DFT results

the reaction MoO2Cl2* → MoO2Cl* + Cl* on Mo(321) precovered with 7.2 CO per nm², 1.11 nm² cell; harmonic transition-state theory on RPBE//rev-vdW-DF2 (remark: the barrier may be too high, as the path starts above the reactants' lowest state; the surface itself rearranges; the layer rearranges into a higher form than its reference, and a lower one may exist; may be too fast, as any rise to the separated fragments isn't counted); log₁₀ of the reaction probability per gas-surface collision at 300 °C, without blocking by the layer 0.0
MoF₆* → MoF₅* + F* over Si-terminated tetragonal MoSi₂(112) in the presence of 6.5 CH₃ per nm², A = 1.24 nm²; harmonic transition-state theory on RPBE//rev-vdW-DF2 (remark: the layer has a lower arrangement that the search missed; the saddle has no imaginary mode on a rigid slab; the surface itself rearranges; the layer rearranges into a higher form than its reference, and a lower one may exist; may include a further rebuilding of the surface; any barrier to entering the layer is left out; the saddle is mainly another motion than the bond's breaking; may be too fast, as any rise to the separated fragments isn't counted); log₁₀ of the reaction probability per gas-surface collision at 300 °C, without blocking by the layer -9.1
dissociation of adsorbed RuOF₄ into adsorbed RuF₄ and O on Si-precovered Ru(0001) (11.8 Si atoms per nm²), A = 1.02 nm²; harmonic transition-state theory on r²SCAN+rVV10//rev-vdW-DF2 (remark: the same calculation in rev-vdW-DF2 missed its lab check on clean surfaces' barriers; the layer has a lower arrangement that the search missed; the surface itself rearranges; no saddle was found on the path; may be too fast, as any rise to the separated fragments isn't counted; further bonds break past the saddle); log10 of the reaction probability per gas-surface collision at 300 °C 0.0
the reaction TaBr5* → TaBr4* + Br* on Si-terminated TaSi2(10-12) precovered with 7.9 Cl per nm², 1.53 nm² cell; harmonic transition-state theory on rev-vdW-DF2 (remark: this method missed its lab check on clean surfaces' barriers; the surface itself rearranges; counts from the reactant's rearranged layer; the top may be too high, as its layer is in a higher form than the reactant's; may include a further rebuilding of the surface; may be too fast, as any rise to the separated fragments isn't counted); log₁₀ of the reaction probability per gas-surface collision at 300 °C, without blocking by the layer -11.3
the reaction Ti(CH3)Cl3* → Ti(CH2)Cl3* + H* on Si-terminated C54-TiSi2(111) precovered with 5.9 I per nm², 1.36 nm² cell; harmonic transition-state theory on rev-vdW-DF2 (remark: this method missed its lab check on clean surfaces' barriers; the layer has a lower arrangement that the search missed; the surface itself rearranges; may be too fast, as any rise to the separated fragments isn't counted); log₁₀ of the reaction probability per gas-surface collision at 300 °C, without blocking by the layer -15.5
elementary step SiH₃CH₃* → SiH₂CH₃* + H* on the Si termination of Mo₃Si(110) at 17.0 nm⁻² O precoverage, A = 1.35 nm²; harmonic transition-state theory on optB88-vdW//rev-vdW-DF2 (remark: the same calculation in rev-vdW-DF2 missed its lab check on clean surfaces' barriers; the layer has a lower arrangement that the search missed; the surface itself rearranges; counts from the reactant's rearranged layer; the top may be too high, as its layer is in a higher form than the reactant's; the search may have missed a lower arrangement of the layer; may include a further rebuilding of the surface); log₁₀ of the reaction probability per gas-surface collision at 300 °C, without blocking by the layer -5.1
reaction Ni(iPr-dad)2* → Ni(CH3CH(CH3)NCHCHNC(CH3)CH3)(iPr-dad)* + H* on Ni/Si-terminated NiSi(111) precovered with 3.9 Cl per nm², 1.54 nm² cell, iPr-dad: 1,4-diisopropyl-1,4-diazabutadiene; harmonic transition-state theory on r²SCAN+rVV10//rev-vdW-DF2 (remark: the same calculation in rev-vdW-DF2 missed its lab check on clean surfaces' barriers; the layer rearranges into a higher form than its reference, and a lower one may exist; the search may have missed a lower arrangement of the layer; any barrier to entering the layer is left out; may be too fast, as any rise to the separated fragments isn't counted); log₁₀ of the reaction probability per gas-surface collision at 300 °C, without blocking by the layer 0.0
elementary step RhCl₃* → RhCl₂* + Cl* on RhAl(110) (Al/Rh termination) precovered with 5.9 Cl nm⁻², A = 1.01 nm²; harmonic transition-state theory on RPBE//rev-vdW-DF2 (remark: the saddle has no imaginary mode on a rigid slab; any barrier to entering the layer is left out; may be too fast, as any rise to the separated fragments isn't counted); log₁₀ of the reaction probability per gas-surface collision at 300 °C, without blocking by the layer 0.0
surface reaction AlH(CH₃)₂(ads) → Al(CH₃)₂(ads) + H(ads) on Al/Sc-terminated Al₃Sc(111) initially covered with 5.2 I adatoms per nm², A = 1.16 nm²; harmonic transition-state theory on r²SCAN+rVV10//rev-vdW-DF2 (remark: the same calculation in rev-vdW-DF2 missed its lab check on clean surfaces' barriers; any barrier to entering the layer is left out); log₁₀ of the reaction probability per gas-surface collision at 300 °C, without blocking by the layer 0.0
reaction Rh(cod)(Cp)* → Rh(cyclo[CCHCHCHCH])(cod)* + H* on Rh(211) precovered with 7.9 O per nm², 1.78 nm² cell, cod: 1,5-cyclooctadiene; harmonic transition-state theory on rev-vdW-DF2 (remark: this method missed its lab check on clean surfaces' barriers; the surface itself rearranges; the layer rearranges into a higher form than its reference, and a lower one may exist; may be too fast, as any rise to the separated fragments isn't counted); log₁₀ of the reaction probability per gas-surface collision at 300 °C, without blocking by the layer -4.9
the reaction Ti(N(CH3)2)2Cl2* → Ti(N(CH3)2)2Cl* + Cl* on Al-terminated Al3Ti(110) precovered with 2.9 N(CH3)2 per nm², 1.4 nm² cell; harmonic transition-state theory on RPBE//rev-vdW-DF2 (remark: the barrier may be too high, as the path starts above the reactants' lowest state; the program warned about an electronic state; the layer rearranges into a higher form than its reference, and a lower one may exist; may be too fast, as any rise to the separated fragments isn't counted); log₁₀ of the reaction probability per gas-surface collision at 300 °C, without blocking by the layer -36.7
reaction Pt(CH3)3(Cp)* → Pt(cyclo[CCHCHCHCH])(CH3)3* + H* on Si-terminated PtSi(011) (axes b < a < c) precovered with 5.7 I per nm², A = 1.58 nm²; harmonic transition-state theory on rev-vdW-DF2 (remark: this method missed its lab check on clean surfaces' barriers; the layer rearranges into a higher form than its reference, and a lower one may exist; may be too fast, as any rise to the separated fragments isn't counted); log₁₀ of the reaction probability per gas-surface collision at 300 °C, without blocking by the layer -18.5
Al(CH₃)₃(a) → Al(CH₃)₂(a) + CH₃(a) on Al-terminated Al₃Ta(110) with 8.6 adsorbed CH₃O per nm², A = 1.4 nm²; harmonic transition-state theory on r²SCAN+rVV10//rev-vdW-DF2 (remark: the same calculation in rev-vdW-DF2 missed its lab check on clean surfaces' barriers; the layer has a lower arrangement that the search missed; the saddle has no imaginary mode on a rigid slab; the surface itself rearranges; the layer rearranges into a higher form than its reference, and a lower one may exist; getting through the layer probably has a higher barrier); log₁₀ of the reaction probability per gas-surface collision at 300 °C, without blocking by the layer -23.9
elementary step IrCl(CO)₃* → IrCl(CO)₂* + CO* on IrAl(110) (Al/Ir termination) precovered with 7.8 H per nm², A = 1.02 nm²; harmonic transition-state theory on optB88-vdW//rev-vdW-DF2 (remark: the same calculation in rev-vdW-DF2 missed its lab check on clean surfaces' barriers; the layer rearranges into a higher form than its reference, and a lower one may exist; may be too fast, as any rise to the separated fragments isn't counted; further bonds break past the saddle); log₁₀ of the reaction probability per gas-surface collision at 300 °C, without blocking by the layer 0.0
RuCl₄* → RuCl₃* + Cl* reaction on Ru-precovered (16.5 Ru/nm²) RuSi(110) of CsCl type with Ru/Si termination, A = 0.97 nm²; harmonic transition-state theory on r²SCAN+rVV10//rev-vdW-DF2 (remark: the same calculation in rev-vdW-DF2 missed its lab check on clean surfaces' barriers; the program warned about an electronic state; may be too fast, as any rise to the separated fragments isn't counted; may be bound too weakly, as this method favours another spin); log10 of the reaction probability per gas-surface collision at 300 °C 0.0
Co(CH₂CHCH₂)(CO)₃* → Co(CH₂CHCH₂)(CO)₂* + CO* on I-precovered, Si-terminated CoSi₂(111) (6.1 I/nm²), A = 1.49 nm²; harmonic transition-state theory on RPBE//rev-vdW-DF2 (remark: the barrier may be far too high, as the path may not begin at the reactant's lowest pose; the layer rearranges into a higher form than its reference, and a lower one may exist; the search may have missed a lower arrangement of the layer; no saddle was found on the path; may be too fast, as any rise to the separated fragments isn't counted); log₁₀ of the reaction probability per gas-surface collision at 300 °C, without blocking by the layer -23.5
the reaction IrCl(CO)3* → Ir(CO)3* + Cl* on Ir(111) precovered with 15.5 Zn per nm², 1.03 nm² cell; harmonic transition-state theory on rev-vdW-DF2 (remark: this method missed its lab check on clean surfaces' barriers; DFT didn't follow the whole path; may be too fast, as any rise to the separated fragments isn't counted); log10 of the reaction probability per gas-surface collision at 300 °C 0.0
the reaction CO* → C* + O* on Si-terminated NbSi2(10-12) precovered with 11.7 O per nm², 1.53 nm² cell; harmonic transition-state theory on rev-vdW-DF2 (remark: this method missed its lab check on clean surfaces' barriers; the layer has a lower arrangement that the search missed; the surface itself rearranges; may include a further rebuilding of the surface; any barrier to entering the layer is left out); log₁₀ of the reaction probability per gas-surface collision at 300 °C, without blocking by the layer 0.0
reaction Cu(P(CH3)3)(Cp)* → Cu(Cp)* + P(CH3)3* on Al-terminated θ-CuAl2(001) precovered with 2.7 CH3CH(CH2)CH3 per nm², A = 1.83 nm²; harmonic transition-state theory on r²SCAN+rVV10//rev-vdW-DF2 (remark: the same calculation in rev-vdW-DF2 missed its lab check on clean surfaces' barriers; the surface itself rearranges; the layer rearranges into a higher form than its reference, and a lower one may exist; the search may have missed a lower arrangement of the layer; may be too fast, as any rise to the separated fragments isn't counted); log₁₀ of the reaction probability per gas-surface collision at 300 °C, without blocking by the layer 0.0
reaction Ni(CH2CHCH2)(Cp)* → Ni(Cp)* + CH2CHCH2* on Ni-terminated δ-Ni2Si(100) (axes b < a < c) precovered with 22.9 Ni per nm², A = 1.05 nm²; harmonic transition-state theory on rev-vdW-DF2 (remark: this method missed its lab check on clean surfaces' barriers; the barrier may be too high, as the path starts above the reactants' lowest state; the program warned about an electronic state; no saddle was found on the path; may be too fast, as any rise to the separated fragments isn't counted); log10 of the reaction probability per gas-surface collision at 300 °C 0.0